At the r2SCAN ΔSCF on r2SCAN+rVV10 geometries level, a surface Ge atom (bonded to 3 Ge, and to N of the adsorbate; 0.5 Å below the adsorbate-free surface's top heavy atom; one of 2 alike) beside intact adsorbed ZrCp(NMe2)3 on bare Ge(100), with buckled dimers (p(2×2)) (coverage 0.78 per nm²) (remark: its lab check passed, but had no case like this; a 3p hole stands in for the 3d one) shows a Ge 3d5/2 core-level binding energy (CLBE, from the surface's pre-adsorption vacuum level, aligned to one measured peak) of 34.22 eV, a XPS chemical shift of Ge 3d5/2 from the substrate component of 0.42 eV, a Ge 3d5/2 XPS shift due to initial-state effects, measured from the substrate's own peak of 0.33 eV and a Ge 3d5/2 final-state shift vs. the substrate line of 0.09 eV.

At the PBEsol ΔSCF on r2SCAN+rVV10 geometries level, a Ge atom (in GeI2; bonded to 2 I, and to 2 O of the surface) of the adsorbed product of the step O-H* + O-GeI3* → (O)2GeI2* + HI (earlier: GeI4 binds at O-H and loses I as HI) on amorphous SiO2 with 4.1 OH per nm² (coverage 0.69 per nm²) (remark: its lab check passed, but had no case like this; one small patch, and a learned potential made the glass; the surface is metastable, as it has a lower form; a 3p hole stands in for the 3d one; the product may have lower forms) shows a Ge 3d5/2 core-level binding energy (CLBE, from the surface's pre-adsorption vacuum level, aligned to one measured peak) of 38.12 eV.

At the PBEsol ΔSCF on r2SCAN+rVV10 geometries level, a surface Ge atom (bonded to Si and 2 Ge, and to O of the adsorbate; 3.3 Å below the adsorbate-free surface's top heavy atom) beside reacted O2 (split into O (on Si) and O (on Ge and Si)) on p(2×2) asymmetric-dimer phase of clean Si₀.₅Ge₀.₅(100) (at a coverage of 0.82/nm²) (remark: one random arrangement of the alloy; a 3p hole stands in for the 3d one; other products may be lower) shows a Ge 3d5/2 core-level binding energy (CLBE, from the surface's pre-adsorption vacuum level, aligned to one measured peak) of 34.48 eV and a XPS chemical shift of Ge 3d5/2 from the substrate component of 0.56 eV.

According to r2SCAN ΔSCF on r2SCAN+rVV10 geometries, a Ge atom (bonded to 4 Cl, and to Ir of the surface) of intact adsorbed GeCl4 on clean Ir(111) (at a coverage of 0.98/nm²) (remark: its lab check passed, but had no case like this; partly dissociated, with a bond stretched by over 18%; a 3p hole stands in for the 3d one; at best metastable, as a reacted form is lower) has a Ge 3d5/2 core-level binding energy (CLBE, Fermi-level reference, aligned to one measured peak) of 30.22 eV.